Calculated properties

Task: estimate the PBEsol+DMFT result for Ga₂PtRuTi₂ in P6̄m2.
Answer: calculated E_gap 0.00 eV

Q: What does HSE give for N₅Ta₄W in P6̄m2?
A: The electronic DOS in a window of about ±0.2 eV centered on the Fermi energy is 0.189 states/eV per atom.